DFT results

Task: estimate the DFT-LDA result for Al₀.₆₇Sc₀.₃₃N:Ca,Ti (8.33 and 8.33 cat%, respectively), layered hexagonal structure with the layers fixed flat (fully relaxed Al₂₄Sc₁₆Ti₄Ca₄N₄₈ supercell, one special quasi-random structure) (remark: not checked against measurements).
Answer: lattice constant a 3.475 Å and lattice constant c 4.300 Å

Task: estimate the rev-vdW-DF2 result for the band of the bend of NH bonded to two Hf and Mo (the lower in wavenumber of 2 such; one mode per cell) at the reacting site after the step N-H* + MoO2Cl2 → N-MoO2Cl* + HCl on aminated monoclinic HfO₂(001) bearing 3.8 μ-NH₂ and 3.8 μ-OH per nm² (lateral cell size 1.1 nm²) (remark: such values missed their lab check in r2SCAN+rVV10; the product may have lower forms).
Answer: harmonic wavenumber 694 cm-1

Task: estimate the HSE06 on r2SCAN geometries result for an In atom (bonded to 5 O at 2.04 to 2.28 Å) in amorphous indium zinc oxide with an atomic In:Zn ratio of 1:2 (defect-free, melt-quenched sample 5) (remark: such values missed their lab check, which had only other elements; a learned potential made the glass; the sign means little, as η is near 1).
Answer: quadrupole coupling C_Q of ¹¹⁵In -300 MHz

Task: estimate the HSE06 (relaxed in HSE06) result for interstitial H in amorphous In-Mg-Zn oxide (In:Mg:Zn = 3:1:2) (11 sampled sites that can trap electrons, Fermi level at the conduction band minimum) (remark: a learned potential made the glass; not checked against measurements).
Answer: share of sites whose stable charge is +1 100 %

Q: What does r²SCAN give for O on C's site next to a vacancy of C in C (Fd-3m) (net spin 1 μB at charge +1 and 2 μB at charge 0) (remark: may be a broken-symmetry spin state; from an extrapolated curve; such barriers missed their lab check, and real ones can be far lower)?
A: The classical capture barrier from the configuration-coordinate curves (hole capture at charge 0) is 2.16 eV.

Q: What does r²SCAN give for an extra W atom in borosilicate glass with four B to 15 Si (in the +3 charge state, mean over the most stable site of each cell) (remark: this method missed its lab check; the glass is a bond-switching model)?
A: The distance from W to its nearest atom is 2.12 Å.

Task: estimate the LAK on r2SCAN geometries result for a Zn atom (bonded to 4 O; 3.07 Å from the defect) at an O vacancy holding one H (charge +1; as H on metal; the missing O was bonded to 1 In, 1 Ga and 1 Zn; nearest metals Zn at 1.9 Å, In at 2.2 Å, In at 3.0 Å, Zn at 3.1 Å and Zn at 3.1 Å) in amorphous In-Ga-Zn-O (In:Ga:Zn = 2:1:3) (remark: such values missed their lab check; a learned potential made the glass; includes a lasting rearrangement of the glass; the sign means little, as η is near 1).
Answer: quadrupole coupling C_Q of ⁶⁷Zn -19.5 MHz

Task: estimate the rev-vdW-DF2 result for Co(tmeda)Cl2 adsorbed on Si-terminated CoSi2(111) precovered with 5.4 CH3 per nm² (1.49 nm² cell, tmeda: tetramethylethylenediamine) (remark: this method missed its lab check on clean surfaces; the surface itself rearranges; an adsorbed state may be short-lived; the clean surface was searched harder than the layer).
Answer: change in adsorption energy from the clean surface (positive if weaker) 0.25 eV

Q: What does PBEsol on rescaled r2SCAN geometries give for F trapped at a vacancy of W in WC (P-6m2) (F next to 2 W and 6 C) (remark: not checked against measurements)?
A: The binding energy of interstitial F to the vacancy (positive if they attract, without zero-point energy) is 3.72 eV and the binding energy of interstitial F to the vacancy (positive if they attract, with zero-point energy from r2SCAN) is 3.76 eV.

Task: estimate the DD-RSH-CAM result for a Cr_Dy center in bixbyite Dy₂O₃ (substitutional site 8a, coordination number 6 with O ligands, mean bond length at the site 2.28 Å) (remark: this method missed its lab check).
Answer: lowest stable charge -1 e

Q: What does r2SCAN-D4//rev-vdW-DF2 give for gaseous HgI2 in the saturated vapor over solid HgI2 (layer structure, SG P42/nmc, 2 f.u./primitive cell) (remark: the same calculation in rev-vdW-DF2 missed its lab check on differences between like compounds; melting and decomposition are ignored; the volume may be wrong, to judge by measurements)?
A: The mole fraction (at the temperature where the vapor pressure is 1 Torr) is 1.

Q: What does HSE06 on r2SCAN geometries give for a Ga atom (bonded to 6 O; to 5 O without the defect; 3.22 Å from the defect) at interstitial H (charge -1; as H on metal; nearest metals Ga at 1.5 Å, Ga at 2.5 Å, Ga at 2.8 Å, Ga at 3.2 Å and Ga at 3.4 Å) in amorphous Ga2O3 (remark: such values missed their lab check; a learned potential made the glass; usually not the lowest form at this charge)?
A: The quadrupole coupling C_Q of ⁷¹Ga is 7.0 MHz.

Q: What does HSE give for Al on Si's site next to interstitial O in diamond cubic Si (Fd-3m) (net spin 0 μB at charge +1 and 1 μB at charge 0) (remark: one charge is never the lowest (negative U); one vibration describes it poorly; such barriers missed their lab check, and real ones can be far lower)?
A: The classical capture barrier from the configuration-coordinate curves (hole capture at charge 0) is 0.27 eV.

Task: estimate the harmonic transition-state theory on optB88-vdW//rev-vdW-DF2 result for the reaction O2* → 2 O* on Ir(211) precovered with 1.6 hfac per nm² (1.82 nm² cell, hfac: hexafluoroacetylacetonate) (remark: the same calculation in rev-vdW-DF2 missed its lab check on clean surfaces' barriers).
Answer: log10 of the forward rate constant in s⁻¹ (200 °C) 13.0, log10 of the forward rate constant in s⁻¹ (300 °C) 13.1, log10 of the forward rate constant in s⁻¹ (400 °C) 13.1 and log10 of the backward rate constant in s⁻¹ (300 °C, per site at unit coverages) -4.2

Q: What does HSE06-D3(BJ)//r2SCAN+rVV10 give for the etch step (*O)2SiF2 + HF(g) → (*O)SiF3 + *OH (HF breaking the Si-O back bond; once the site has reacted with 1 HF) on amorphous SiO2 with 1.4 free OH per nm² (at the Si that starts bonded to F at 1.58, F at 1.58, O at 1.59 and O at 1.61 Å, whose 1.59 Å bond breaks, 1.45 nm² cell) (remark: one patch of a glass that a learned potential made; one site of one small amorphous model; the surface is metastable, as it has a lower form)?
A: The calculated gap of the thin slab with its surface states (before the step) is 7.12 eV, the highest occupied level of the slab (before the step, relative to vacuum) is -9.14 eV and the lowest unoccupied level of the slab (before the step, relative to vacuum) is -2.01 eV.

Q: What does r²SCAN give for AlAs (F-43m) with Be on 6.25% of the Al sites (1.4×10²¹ cm⁻³) (periodic array of neutral dopants, at the undoped r2SCAN lattice) (remark: the same calculation in HSE06 missed its lab check)?
A: The change from spin-orbit coupling in the optical effective mass (undoped host with as many holes in rigid bands) is 22 %.

Task: estimate the PBEsol ΔSCF on r2SCAN+rVV10 geometries result for an N atom (in C4H12NSi; bonded to 2 C and Si, and to Zr of the surface) of the adsorbed product of the step O-H* + SiH2(NEt2)2 → O-SiH2(NEt2)* + HNEt2 on hydroxylated m-ZrO₂(1̄11) slab with 4.5 bridge-bonded OH per nm² of surface (θ = 0.75 nm⁻²) (remark: not checked against measurements; the product may have lower forms).
Answer: core-level N 1s binding-energy shift (relative to N bonded to 2 C and Si in gaseous SiH2(NEt2)2) -0.04 eV

Task: estimate the vdW-DF2 result for PCl3 adsorbed on bare cubic TaN(100), distorted (coverage 0.65 per nm², reacted: split into P (on N and Ta) and 3 × Cl (on Ta), 3 P-Cl bonds opened) (remark: the same calculation in r2SCAN+rVV10 missed its lab check; the clean slab has a lower form in this method; may include a relaxation of the slab itself; the thin slab distorts; the surface is metastable, as it has a lower form).
Answer: reactive adsorption energy from the gas (negative if exothermic) -6.44 eV

Q: What does r2SCAN+rVV10 give for HF/hexagonal La₂O₃(0001) at 11.6 HF nm⁻², from the clean surface (lateral cell area of 1.20 nm²) (remark: a rebuilt layer, which a real surface needn't reach)?
A: The highest occupied level of the slab's upper half (relative to vacuum) is -5.98 eV and the lowest unoccupied level of the slab's upper half (relative to vacuum) is -1.14 eV.

Q: What does RPBE + harmonic transition-state theory on rescaled rev-vdW-DF2 geometries and vibrations give for inward diffusion of H at the W(100) surface (1.2 H atoms/nm², from its most stable site up to 2.15 Å deep to that 2.15 to 4.3 Å deep, no tunneling) (remark: the same calculation in rev-vdW-DF2 missed its lab check)?
A: The log10 of the rate constant in s⁻¹ (200 °C) is 9.0, the log10 of the rate constant in s⁻¹ (300 °C) is 9.7 and the log10 of the rate constant in s⁻¹ (400 °C) is 10.3.

Task: estimate the r²SCAN result for Hf on Ti's site in amorphous Ti35Al15N50 (mean over sites) (remark: a learned potential made the glass).
Answer: Bader charge of Hf 2.08 e, Bader volume of Hf 12.6 Å³, magnetic moment of Hf 0 μB and distance from Hf to its nearest atom 2.08 Å

Task: estimate the r²SCAN result for Cu on Ga's site in zinc-blende GaAs (F-43m) (net spin 1 μB at charge -1 and 0 μB at charge -2) (remark: such barriers missed their lab check, and real ones can be far lower).
Answer: classical capture barrier from the configuration-coordinate curves (electron capture at charge -1) 0.52 eV, Marcus capture barrier (electron capture at charge -1) 0.69 eV and Marcus capture barrier (hole capture at charge -2) 0.50 eV

Task: estimate the r2SCAN-D4/SMD//B3LYP-D4 with no outer waters result for the aqueous conversion of [Fe(CH2N5)2(H2O)4] (octahedral, quintet, ligand bound by 2 ring N) to [Fe(CH2N5)(CH3N5)(OH)(H2O)2] (trigonal bipyramidal, quintet, ligand bound by 2 ring N, protonated at ring N) (balanced by liquid water; ligand, in any protonation state: 5-aminotetrazolate) (remark: not checked against measurements).
Answer: standard Gibbs energy change at 25 °C 3.3 kJ/mol

Q: What does LC-ωPBE-D3(BJ)/SMD//B3LYP-D4 give for Ge–Se bond cleavage in GeH₂(OH)-SeGeH₃ (a cluster model of GeSe) by HBr in aqueous solution (with 3 extra waters treated explicitly, 1 mol L⁻¹ preassembled etchant, direct pathway involving no adduct) (remark: this method missed its lab check)?
A: The Gibbs energy of the reactant complex relative to the separated reactants (25 °C) is 8.9 kJ/mol and the Gibbs energy of the product complex relative to the separated reactants (25 °C) is 39.8 kJ/mol.